Calculated properties

crystal & symmetry & functional & result \\
\hline
Ca4Ni2CuC5 & C2/m, no. 12 & r2SCAN meta-GGA & density 3.52 g/cm³; cohesive energy 5.20 eV atom⁻¹; DOS at the Fermi level 0.18 per eV per atom \\
S2Br & Pban, no. 50 & r2SCAN+D4 & density 2.34 g/cm³ \\